interstitial N in a stack of amorphous HfO2 sandwiched between TaN(001) electrodes, 2.1 Å from the outermost electrode layer at interface 1, areal density 8.0×10¹³ cm⁻² / GGA-PBEsol (remark: one site in one model; not checked against measurements) / defect formation energy at the electrode Fermi level, referenced to N2 molecules: -2.84 eV
a Ta vacancy in a stack of amorphous Al2O3 between TaN(001) electrodes with 4.8 more O per nm², in the electrode's outer plane at interface 1, at a site bonded to 5 N + 1 O, 8.0×10¹³ per cm² / LAK (remark: one site in one model; not checked against measurements) / formation energy at the electrode's Fermi level (against bcc Ta): 0.29 eV
hydrogen on oxygen's site in a stack of monoclinic ZrO2(010) sandwiched between TiN(001) electrodes with 5.5 more oxygen atoms per nm², N = 9.2×10¹³ cm⁻², m-ZrO2 site coordinated to 3 Zr, 10.0 Å from the electrode's outermost plane at interface 1 / r²SCAN (remark: one site in one model; not checked against measurements) / formation energy with EF at the electrode Fermi level, relative to H2 and O2 molecules: 4.63 eV
H-for-O substitution in a monoclinic HfO2(010) stack with TiN(001) electrodes on both sides, 1.8 Å from the outermost atomic plane of the electrode at interface 1, coordinated by 3 Hf and 1 Ti, 9.4×10¹³ cm⁻² / LAK (remark: one site in one model; not checked against measurements) / formation energy with EF at the electrode Fermi level, relative to H2 and O2 molecules: 5.03 eV
an O vacancy in a stack of amorphous Ta2O5 between TiN(001) electrodes, 2.1 Å from the electrode's outer plane at interface 2, at a site bonded to 2 Ta + 1 Ti, 8.6×10¹³ per cm² / LAK (remark: one site in one model; not checked against measurements) / defect formation energy at the electrode Fermi level, referenced to O2 molecules: 6.28 eV / scavenging energy to move this site's O into the electrode (negative if favourable), on an inner site of the electrode's N, which is pushed towards the interface or into it: 6.83 eV / gettering energy of this site's O at pre-existing N vacancies in the electrode (negative = favorable): 1.66 eV / O transfer energy from this site to the nearer interface (negative = favourable): 3.39 eV
interstitial O in a stack of amorphous HfO2 and amorphous SiO2 between TiN(001) electrodes with 1.7 more O per nm², 2.0 Å from the electrode's outer plane at interface 2 (with the amorphous SiO2), 8.6×10¹³ per cm² / LAK (remark: one site in one model; not checked against measurements) / defect formation energy at the electrode Fermi level, referenced to O2 molecules: -2.76 eV
W vacancy in a stack of monoclinic HfO2(010) between W(110) electrodes, interface 1, electrode-side interfacial plane, coordination 2 O + 8 W, 9.4×10^13 cm^-2 / LAK (remark: one site in one model; far spins add noise; not checked against measurements) / formation energy at the electrode's Fermi level (against bcc W): 0.38 eV
F on O's site in a stack of orthorhombic Hf0.5Zr0.5O2 between TiN(111) electrodes, 1.4 Å from the electrode's outer plane at interface 2, at a site bonded to 2 Hf + 3 Ti, 6.3×10¹³ per cm² / GGA-PBEsol (remark: one site in one model; the defect moves or rebonds away from this site; not checked against measurements) / formation energy with EF at the electrode Fermi level, relative to F2 and O2 molecules: 1.15 eV